Calculated properties

We ran r²SCAN+D3(BJ) on 1T-NbTe2 (space group P-3m1) (+2.25% uniaxial strain along [11-20]) and found that its lowest zone-center optical phonon frequency (negative if imaginary) is 111.8 cm-1.